Simulation summary

| Formula | Space group | System | Functional | Theoretical band-gap energy [eV] | experiment |
|---|---|---|---|---|---|
| B3 AlSb | - | - | HSE06 hybrid DFT | 1.75 | band gap 1.6 eV (300 K) |
| AlNi | Pmmn | (001) surface, 20.4 Å thick film | DFT (PBE) | 0.00 | bulk AlNi (CsCl structure, Pm-3m): band gap 0 eV (metallic, no gap) |
| Li4AsP3Se8 | Cm | - | revPBE | 0.00 | - |
| MgInAl10 | C2/m | - | DFT-LDA | 0.00 | - |